Computed values

formula	symmetry	system	theory	computed minimum direct band gap [eV]
monoclinic Ba1 In2 O5 Sr1	Cc	+1% uniaxial strain along [100]	HSE06@PBE	2.189